DFT results

- H_i in the interfacial region of SiO2 on Si(111), 3.4 Å into the amorphous SiO2 from interface 1, bonded to 1 O at charge +1, bonded to 1 Si at charge -1: DFT (r2SCAN) (remark: one site in one model; a metastable level in HSE06; includes a wider rearrangement of the stack; its rebonding leaves an atom further out short of a bond; the H stays a proton, with its electrons on the stack's own atoms; the same calculation in HSE06 missed its lab check) thermodynamic transition level ε(0/-1) relative to the Si valence band maximum 0.21 eV
- a Si vacancy near the interface of HfO2/SiO2 on Si(001), 7.2 Å into the Si from interface 1, the upper (001) face of Si against SiO2, at a site bonded to 4 Si: TASK (remark: one site in one model; a nearby site is lower; a lower state of another sort isn't counted; the same calculation in HSE06 missed its lab check) thermodynamic transition level ε(+1/0) relative to the Si valence band maximum 0.02 eV